Simulation summary

1. CaMgPd₂Si₂ (P3̄m1), zinc incorporated on the palladium sublattice, substitution level 1/18: optB86b-vdW density of states within about 0.4 eV of the Fermi level 0.418 states/eV per atom
2. CuHf₂Bi₃ (P4̄m2), neutral bismuth interstitial, supercell size: 24 atoms: HSE06 hybrid DFT density of states within about 0.4 eV of the Fermi level 0.348 states/eV per atom
3. VNiGa₂(110) slab (P4/mmm), slab thickness = 5.7 Å: DFT (PBEsol) (remark: doubtful) magnetic moment 0.2 μB per atom
4. ZrTiPdIn(110) slab (P4mm), slab thickness = 12.8 Å: MGGAC density of states within about 0.2 eV of the Fermi level 0.912 states/eV per atom
5. ZrTe₃, neutral tellurium vacancy defect (next to 4 Zr) in a sheet, supercell size: 32 atoms: r2SCAN meta-GGA (remark: doubtful) work function 5.0 eV
6. zinc-blende GaAs (F-43m), Sb substituting for Ga, 12.5% Sb: optB86b-vdW (remark: doubtful) net spin moment of the cell 0.216 μB, largest spin moment on one atom 0.035 μB
7. CdI2-type SiS₂, 2D sheet, 3 monolayers: HSE06+D3 calculated smallest direct gap 2.929 eV
8. Ta₂N (P3̄1m), ruthenium incorporated on the tantalum sublattice, substitution level 1/18: PET-OMat-S (machine-learned potential) substitution energy 2.0 eV
9. Mg2Zn3Se2Te3 (R3m), (11-20) surface, 8.5 Å film: HSE06 hybrid DFT calculated band gap 2.7 eV
10. cubic Y₂O₃, niobium incorporated on the yttrium sublattice (site 1 of 2), substitution level 1/16: r2SCAN meta-GGA net spin moment of the cell 2 μB
11. InNbO₃ (R3̄), 2D sheet, 4 monolayers: HSE06 hybrid DFT electron affinity 3.1 eV
12. AgInSn (R3m), (11-20) surface, 5.0 Å film: r2SCAN meta-GGA mean distance to the nearest neighbour 2.814 Å, distance between the film's outermost nuclei 3.675 Å, shortest distance between two atoms 2.755 Å
13. Sr₂Ga₂TaNbO₁₀ (P1̄): SevenNet-0 (machine-learned potential) bulk modulus 103 GPa
14. L21 TaNi₂Ga(110) slab, slab thickness = 4.2 Å: DFT (PBEsol) work function 4.8 eV
15. Cu2BiO4 (C2/c), Se substituting for Bi, 1 in 4: r2SCAN meta-GGA substitution energy 2.5 eV
16. K4CdBi2 (R-3m), neutral Bi vacancy, 28-atom cell, from the pure elements: MS-B86bl (remark: doubtful: it includes the strain energy of another functional's geometry) formation energy 1.6 eV
17. Cs₂RbFeF₆ (Fm3̄m), neutral fluorine vacancy defect, supercell size: 30 atoms: r2SCAN meta-GGA net spin moment of the cell 14 μB
18. PtNi₂ (C2/m): PBEsol+DMFT largest lasting moment of a d shell in the paramagnet 0.328 μB, largest instantaneous moment of a d shell 1.058 μB, mass enhancement of the quasiparticles 1.854
19. In₃GaAl₆As₆Sb₄ (C2): r2SCAN meta-GGA electron effective mass 0.09 electron masses
20. Ru₅NiPt₂ (C2/m): MACE-MPA-0 (machine-learned potential) volume 14 Å³ per atom
21. Li₂CuO₂ (C2/m), sulfur incorporated on the oxygen sublattice, substitution level 1/12: HSE06 hybrid DFT calculated gap between filled and empty levels 2.238 eV, net spin moment of the cell 6 μB, largest spin moment on one atom 0.715 μB
22. 4H-NbSe₂, rhodium incorporated on the niobium sublattice (site 2 of 3), substitution level 1/12: r²SCAN+D3(BJ) density of states within about 0.4 eV of the Fermi level 0.656 states/eV per atom
23. TiMoPd₆ (Pmm2), neutral titanium vacancy defect, 32-atom simulation cell, with respect to the elemental phases: r2SCAN meta-GGA formation energy 3.5 eV
24. MgMnCu₂S₄(100) slab (I4̄2m), slab thickness = 13.3 Å: DFT-LDA work function 5.3 eV